First-principles data

We ran PBEsol on CO2 in C2 and found that its average distance from the C site to its 4 nearest neighbors is 1.396 Å.